DFT results

Crystal & Symmetry & Case & Method & Remark & Result \\
\hline
Ir$_{2}$La$_{3}$PtSn$_{3}$(10-10) slab & P-62m & 19.4 Å thick & HSE06 & - & density of states within about 0.2 eV of the Fermi level 0.399 states/eV per atom \\
BaGaO$_{5}$Ta(110) slab & C2/c & 10.7 Å thick & rev-vdW-DF2 & doubtful: it includes the strain energy of another functional's geometry & surface energy 0.79 J/m2 \\
AuIn$_{4}$IrSr$_{2}$ & Amm2 & neutral indium on the gold site ($\mathrm{In_{Au}}$), 32-atom host supercell, chemical potentials taken from the elemental phases & PET-OMat-S (machine-learned potential) & - & formation energy 1.01 eV \\
S$_{2}$Sn & I-42d & antimony-for-tin substitution ($\mathrm{Sb_{Sn}}$), site fraction 1/10 & SCAN+rVV10 & doubtful: it includes the strain energy of another functional's geometry & substitution energy 1.63 eV \\
AgPdPt$_{2}$Sc$_{4}$ & R-3m & neutral scandium on the silver site ($\mathrm{Sc_{Ag}}$), 32 atoms per supercell & HISS & - & density of states within about 0.4 eV of the Fermi level 0.526 states/eV per atom \\
As$_{8}$Ca$_{3}$Ni$_{2}$Pd$_{2}$Sr & Cm & - & r²SCAN & - & volume 20.2 Å³/atom \\
PtS$_{2}$ & P6$_{3}$mc & - & rev-vdW-DF2 & - & onset of strong absorption (10 per μm) 1.387 eV; reflectance at 589 nm 52.11 %; refractive index at 589 nm 4.522; extinction coefficient at 589 nm 2.697; refractive index at 193 nm 2.618; extinction coefficient at 193 nm 1.518 \\
CdMgTe$_{2}$ & Pmc2$_{1}$ & selenium-for-tellurium substitution ($\mathrm{Se_{Te}}$) (site 1 of 2), 3.12% Se doping & HSE06 & - & calculated widest gap near the Fermi level 2.322 eV; calculated gap between filled and empty levels 2.322 eV \\
O$_{4}$PdPtRb$_{2}$(010) slab & Amm2 & 9.7 Å thick & r²SCAN & - & surface energy 0.20 J/m2 \\
NbO$_{4}$V & C2/m & - & r²SCAN & - & formation energy -2.87 eV/atom \\
Hf$_{3}$O$_{12}$Sr$_{4}$Ti & P-1 & arsenic-for-oxygen substitution ($\mathrm{As_{O}}$) (site 5 of 6), site fraction 1/24 & SevenNet-l3i5+D3(BJ) (machine-learned potential) & - & substitution energy 7.80 eV \\
Pd$_{2}$Pt$_{3}$Zn$_{4}$(11-20) slab & P-3m1 & 8.5 Å thick & PET-MAD-S 1.6 (machine-learned potential) & - & surface energy 1.44 J/m2 \\